First-principles data

HSE06 on r²SCAN geometries run on amorphous Ga2O3, Ga atom (neighbours O at 1.84, 1.84, 1.87 and 1.89 Å; nearest metal Ga at 3.11 Å; 2.43 Å from the defect) at interstitial H (charge 0; as unbonded H; nearest metals Ga at 2.4 Å, Ga at 2.4 Å, Ga at 2.5 Å, Ga at 2.7 Å and Ga at 3.0 Å) (remark: a learned potential made the glass; this method's Ga and In couplings were 30 to 70% too small in two measured radicals; the isotropic part lacks core polarization; this form is never the stable one in HSE06) finished: ⁶⁹Ga isotropic hyperfine coupling constant = -51.1 MHz, smallest-magnitude principal value of the ⁶⁹Ga hyperfine tensor = -48.0 MHz, intermediate-magnitude principal value of the ⁶⁹Ga hyperfine tensor = -52.3 MHz, ⁶⁹Ga hyperfine tensor eigenvalue of greatest magnitude = -52.9 MHz
r²SCAN+rVV10 run on clean (110) facet of W, reaction [C8H17O3P]H* + HfCp(NMe2)3 → [C8H17O3P]Hf(C5H5)(NMe2)2* + HNMe2 (HfCp(NMe2)3 = (cyclopentadienyl)tris(dimethylamido)hafnium) at a full inhibitor layer of octylphosphonic acid (bound by OctPO3H2 → PC8H18O3* + ½ H2; 5.4 per nm²), less one molecule per cell,, 1.48 nm² periodic slab model (remark: not checked against measurements; from a constrained structure, not a true saddle; the reference layer relaxed to a lower form) finished: apparent activation energy relative to the separated reactants = 6.81 eV, Ea from the adsorbed state = 7.49 eV
DFT-PBEsol run on wurtzite gallium mononitride, Fe–vacancy defect pair (FeGa–VGa), ground-state configuration along the migration path (remark: a rival form or path lies close; the supercell may bias an open shell's anisotropy; not checked against measurements) finished: lowest principal value of the force dipole tensor at defect charge q = -3, Fermi level at the top of the valence band (positive when it dilates the crystal) = 2.9 eV, median eigenvalue of Pij for q = -3 and EF = Ev (positive = lattice expansion) = 3.4 eV, highest principal component of the elastic dipole tensor, P_max (charge state -3, Fermi level at the valence band maximum, positive for expansion of the host) = 9.0 eV
B3LYP-D4/C-PCM run on second intermediate in the aqueous cleavage of the Si-N bond of Si(NH2)2F-NHSiH3 (a cluster model of silicon nitride) by F⁻, 6 further explicit waters, etchant at 1 mol/L, associative path; at this point: adduct finished: d(Si–N) for the bond to the leaving group = 1.774 Å, Si–O distance to the incoming group = 1.767 Å, angle between the newly formed bond and the leaving-group bond = 92 deg
r²SCAN+rVV10//rev-vdW-DF2 run on reaction Al(CH3CH(CH2)CH3)* + H* → Al* + CH3CH(CH3)CH3* on Al-terminated Al3Ta(110) (remark: the same calculation in rev-vdW-DF2 missed its lab check; a lower minimum lies just before the saddle) finished: Ea relative to separately adsorbed reactants = 1.39 eV
RPBE run on elemental silicon (Si) [No. 227], ordered substitutional alloy with Al occupying 1/16 of the Si sites, neutral Si₁₅Al supercell, space group F4̄3m, (111)[112̄] shear, all other stress components relaxed (remark: not checked against measurements; earlier instabilities weren't tested) finished: theoretical strength in shear τth (first local maximum of the Cauchy stress) = 6.87 GPa, γ_eng at τ_peak = 31.5 %, Δτ_ideal/τ_ideal(pure host) = -12.0 %
DFT-HSE06 run on an O dangling bond (backed by one Si) with Cl in place of the O near the interface of SiO2 on the polar faces of 4H-SiC, 3.3 Å into the amorphous SiO2 from interface 1, the Si face, (0001), of 4H-SiC against SiO2 (remark: one site in one model; shallow levels aren't counted) finished: charge state stable throughout the bandgap of 4H-SiC = 0.00 e
CCSD(T)//ωB97X-D3(BJ) run on gas-phase ion-pair formation e⁻ + BMe2(AsH3) → BMe2⁻ + AsH3⁺ + e⁻ (remark: not checked against measurements; the neutral has a lower form) finished: thermodynamic energy threshold E_thr at 0 K = 9.99 eV
PBEsol on rescaled r²SCAN geometries run on orthorhombic Ru₂Si [No. 62], freestanding 0.45-nm-diameter nanowire oriented along the [010] direction, Ru₃Si₂ per period, 5 atoms in total finished: largest atomic moment, m_max = 0.92 Bohr magnetons, algebraically smallest magnetic moment on any atom (largest moment defined as positive) = 0.00 Bohr magnetons, net magnetic moment per 5-atom cell (sum of atomic moments) = 1.26 Bohr magnetons
B2GP-PLYP-D3(BJ)//ωB97X-D3(BJ) run on gas-phase dissociative electron attachment e⁻ + SnMe2Cl2 → SnMeCl2⁻ + CH3 (remark: not checked against measurements) finished: thermodynamic energy threshold E_thr at 0 K = -0.29 eV
DFT-PBEsol run on Y,Gd-codoped polar orthorhombic (Pca2_1) HfO₂ with Y on 6.25% and Gd on 6.25% of the cation sites and compensating vacancies on 3.12% of the O sites, fully relaxed, single Hf₂₈Y₂Gd₂O₆₂ SQS (remark: not checked against measurements) finished: bulk modulus K (VRH) = 204 GPa, shear modulus G (VRH) = 89 GPa
r²SCAN+rVV10//rev-vdW-DF2 run on SiHF* dissociation to SiH* + F* at the (111) surface of rhodium (remark: the same calculation in rev-vdW-DF2 missed its lab check; the slab's lower magnetic state isn't used) finished: activation energy (Ea) relative to the adsorbed reactant state = 1.14 eV
DFT-HSE06 run on hafnon (hafnium(IV) silicate), Y incorporated on the Si sublattice (YSi), μi = μi(pure element) for every species (remark: a hybrid suits this metal reservoir poorly; not checked against measurements) finished: formation energy for EF in the middle of the band gap = 2.88 eV, energetically most favorable charge state, Fermi level halfway between VBM and CBM = -1 e, ΔEf(q = 0) with the Fermi energy at the VBM = 4.79 eV, ΔEf(q = -1) with the Fermi energy at the VBM = 6.49 eV
r²SCAN+rVV10 on rescaled rev-vdW-DF2 geometries run on Al-terminated RuAl(100) slab with one Pt atom substituted for Al in its uppermost atomic plane (remark: the same calculation in rev-vdW-DF2 missed its lab check on pure metals) finished: ΔE_sub (Pt from Pt(s), Al to Al(s)) = 1.50 eV, E_seg (vs. equivalent site 5.8 Å deep, negative when this site is preferred) = -0.51 eV
a mean-field microkinetic model on rev-vdW-DF2 (worse than guessing on published processes) run on thermal atomic layer deposition of NbSi₂ from Nb(CH₃O)₅, followed by SiCl₄ and then H₂, on the Si-terminated NbSi₂(101̄2) surface, doses: 10 Pa for 2 s then 100 Pa for 10 s then 100 Pa for 10 s, with 5 s purges (remark: this model missed its lab check; growth from the precursor alone may be false; the model has no sink for the precursor's carbon, so any that stays limits growth; saturation is unsure, as dense layers rebuild the surface; no growth of NbSi2, with solid C favoured; that may be false, as this functional puts deposition too far uphill; not yet steady) finished: net per-cycle Nb growth at 200 °C = 0.00 atoms/nm², net per-cycle Si growth at 200 °C = 0.0072 atoms/nm²
rev-vdW-DF2//PBE0-D3(BJ) run on gas-phase reaction SiH2(CH3)2 → SiHCH3 + CH4 (remark: the same calculation in ωB97M-V missed its lab check on main-group barriers) finished: one-step enthalpy of activation, 298 K = 274.4 kJ mol⁻¹